First-principles data

formula & space group & system & functional & result & experiment \\
\hline
BaO12Rb4W3 & P6_3, no. 173 & - & DFT (r2SCAN) & optical permittivity ε_opt 2.48; minimum optical phonon frequency at q = 0 -27 cm⁻¹; frequency of the highest optical mode at the Γ point (LO–TO splitting included) 945 cm⁻¹ & - \\
O7P4S & P2_1/m, no. 11 & - & r2SCAN+rVV10 & volume 13.6 Å³ per atom & - \\
STaTe & P3m1, no. 156 & - & r2SCAN+rVV10 & volume 23.1 Å³ per atom & - \\
POBr3 & R3m & - & r2SCAN+rVV10 & calculated electronic band gap 3.31 eV & - \\
BeRuSc2 & P4/mmm, no. 123 & - & DFT (r2SCAN) & ρ(300 K) for 8 nm × 8 nm wire from r2SCAN 25.7 μΩ·cm & - \\
alpha-ThSi2-type LaSi2 & I41/amd & - & DFT (r2SCAN) & theoretical density 4.94 g/cc; ΔE vs. competing phases -13 meV/atom; cohesive energy of the solid 5.13 eV atom⁻¹; N(E_F) 0.44 per eV per atom & density = 5 g/cm³ (tetragonal, ThSi2 type) \\
AuCaP2Zn2 & P6_3/mmc, no. 194 & - & r2SCAN+rVV10 & net spin moment 0.00 μB per atom & - \\
Th2PON & I-4m2 & - & hybrid DFT (HSE06) & formation energy -2.38 eV atom⁻¹ & - \\
B2SSe & P3m1, no. 156 & - & DFT (r2SCAN) & electron effective mass m* 0.47 m_0 & - \\
PbCl2-type barium bromochloride & Pnma, no. 62 & - & r2SCAN+rVV10 & static relative permittivity 8.3 & - \\
CaCuF4 & I4/mcm & - & r2SCAN+rVV10 & bulk elastic modulus 92 GPa & - \\
Bi2Te & P-3m1 & wavelength: 250, thickness: 10 & DFT (r2SCAN) & planar-surface α_s 27 %; light transmittance τ_v of a layer of thickness 10 nm under daylight illumination 9 %; hyperbolic window width ΔE 0.00 eV; difference in %R between polarizations (λ = 250 nm) 10 points & - \\